Computed values

compound, case, functional, remark, result
O interstitial near where Al2SiO5 meets the (0001) face of GaN, "5.4 Å into the GaN from interface 2, the N face, (000-1), of GaN against Al2SiO5, bonded to 4 Ga at charge +2, bonded to 3 Ga at charge -2", r2SCAN meta-GGA, one site in one model; one charge is only metastable; the same calculation in HSE06 missed its lab check, "Et − Ev (0/-1), GaN 2.75 eV"
N vacancy with 2 H atoms added near the interface between SiO2 and the polar faces of GaN, "1.3 Å deep in GaN, interface 1, Ga-face (0001) GaN/SiO2", HSE06 hybrid DFT, one site in one model; a metastable level; the passivant doesn't stay bonded at the defect; the defect moves or rebonds away from this site; includes a wider rearrangement of the stack; its depth differs with its charge; this method missed its lab check, "Et − Ev (+5/+4), GaN 1.47 eV; Et − Ev (+4/+3), GaN 1.30 eV; Et − Ev (+3/+2), GaN 1.71 eV; Et − Ev (+2/+1), GaN 0.93 eV"
an N vacancy with added O near the interface of HfO2 on GaN(0001), "1.5 Å into the GaN from interface 1, the Ga face, (0001), of GaN against HfO2", r2SCAN meta-GGA, one site in one model; one charge is only metastable; the same calculation in HSE06 missed its lab check, "Et − Ev (+1/0), GaN 2.69 eV"
a Ga vacancy with added 2 H near the interface of Al2O3 on GaN(0001), "0.8 Å into the GaN from interface 1, the Ga face, (0001), of GaN against Al2O3", HSE06 hybrid DFT, one site in one model; a metastable level; this method missed its lab check, "Et − Ev (0/-1), GaN 0.99 eV"
a Ga dangling bond (backed by three N) with Si in place of the Ga near the interface of Si3N4 on the polar faces of GaN, "0.6 Å into the GaN from interface 1, the Ga face, (0001), of GaN against Si3N4", TASK, one site in one model; the same calculation in HSE06 missed its lab check, "Et − Ev (+2/+1), GaN 1.27 eV; Et − Ev (+1/0), GaN 2.06 eV"
O on N's site with added H near the interface of pseudomorphic Al0.25Ga0.75N on GaN(0001), "3.4 Å into the Al0.25Ga0.75N from interface 1, the Ga face, (0001), of GaN against Al0.25Ga0.75N", TASK, one site in one model; a metastable level in HSE06; the same calculation in HSE06 missed its lab check, "Et − Ev (+1/0), GaN 0.90 eV"
an N vacancy near the interface of pseudomorphic Al0.5Ga0.5N on GaN(0001), "4.2 Å into the GaN from interface 1, the Ga face, (0001), of GaN against Al0.5Ga0.5N, at a site bonded to 4 Ga", HSE06 hybrid DFT, one site in one model; this method missed its lab check, "Et − Ev (+3/+1), GaN 0.47 eV; CTL (+3/+1) depth below the GaN CBM 2.74 eV; Et − Ev (+3/+1), Al0.5Ga0.5N 0.90 eV; CTL (+3/+1) depth below the Al0.5Ga0.5N CBM 3.24 eV; Et − Ev (+1/0), GaN 3.11 eV; CTL (+1/0) depth below the GaN CBM 0.11 eV"